Computed values

Calculations on Ti5WC3 in Cm (+2.25% shear strain between [010] and [100]) with GGA-PBEsol yield a near-Fermi-level density of states (DOS, window half-width ≈ 0.2 eV) of 0.616 states/eV per atom, a total energy per atom referenced to zero strain of 2.529 meV/atom and a shear stress τ of 2.790 GPa.

With r²SCAN, we obtain for CuO in P42/mmc (-2.25% biaxial strain in the (001) plane) a near-Fermi-level density of states (DOS, window half-width ≈ 0.2 eV) of 0.554 states/eV per atom and a mean carrier speed at the Fermi energy of 2.999 10⁵ m/s.

With revTPSS, we obtain for Pd₄HfCaP₄ in C2/m a near-Fermi-level density of states (DOS, window half-width ≈ 0.2 eV) of 0.290 states/eV per atom.

With r2SCAN+D4, we obtain for CuGdAs₂ in P4/nmm a near-Fermi-level density of states (DOS, window half-width ≈ 0.2 eV) of 0.221 states/eV per atom and a largest atomic spin magnetic moment of 7.023 μ_B.